RbBe4P3 in P4/mmm
functional: r2SCAN
effective mass of electrons in the (001) plane: 0.32 m_e
electron effective mass me* along the c direction: 0.71 m_e

IrGaMnO6 in C2/c, monoclinic
functional: r2SCAN+U
effective mass of electrons along the crystallographic b axis: 0.70 m_e
electron effective mass at 7° from [10−1]: 1.1 m_e
effective mass of electrons at an angle of 23° to the normal of the (100) plane: 1.9 m_e

RbHoO2 in R-3m
functional: r2SCAN
effective mass of electrons in the (001) plane: 0.55 m_e
electron effective mass me* along the c direction: 0.64 m_e

Ga(IO3)3 in P63
functional: r2SCAN
effective mass of electrons in the (001) plane: 0.97 m_e
electron effective mass me* along the c direction: 1.0 m_e

SrRbAs in P4/nmm, tetragonal
functional: r2SCAN+rVV10
effective mass of electrons in the (001) plane: 0.23 m_e
electron effective mass me* along the c direction: 0.34 m_e

U2H2I3Br in P3m1, trigonal
functional: r2SCAN+rVV10
effective mass of electrons in the (001) plane: 0.82 m_e
electron effective mass me* along the c direction: 8.5 m_e

Fr3Ce(PO4)2 in P-3m1
functional: r2SCAN+U
effective mass of electrons in the (001) plane: 19 m_e

anti-K2NiF4-type K4OBr2
functional: r2SCAN+rVV10
effective mass of electrons in the (001) plane: 0.41 m_e
electron effective mass me* along the c direction: 0.47 m_e

HgNF in P21/c
functional: r2SCAN+rVV10
electron effective mass me* along the c direction: 0.37 m_e
effective mass of electrons along the crystallographic b axis: 0.73 m_e
effective mass of electrons normal to the (100) plane: 38 m_e

Yb3AgO6 in P-1
functional: r2SCAN
effective mass mn* for electrons 8° away from the a axis: 18 m_e

ScBi2S4Br in C2/m, monoclinic
functional: r2SCAN+rVV10
effective mass of electrons along the crystallographic b axis: 0.38 m_e
effective mass mn* for electrons 6° away from the a axis: 1.4 m_e
electron effective mass at 6° from the normal to the ab plane: 2.3 m_e

LiFe2Cl6 in C2
functional: r2SCAN+U+rVV10
electron effective mass me* along the c direction: 7.5 m_e

C2O5F2 in P41212
functional: r2SCAN+rVV10
effective mass of electrons in the (001) plane: 3.1 m_e

melilite-type V2CoK2O7
functional: r2SCAN+U
effective mass of electrons in the (001) plane: 15 m_e
electron effective mass me* along the c direction: 35 m_e

Cs2PtC2O6 in C2/m, monoclinic
functional: r2SCAN
effective mass of electrons along the crystallographic b axis: 0.33 m_e
electron effective mass me* along the c direction: 15 m_e

FeCuLuBaO5 in P4mm, tetragonal
functional: r2SCAN+U
effective mass of electrons in the (001) plane: 0.67 m_e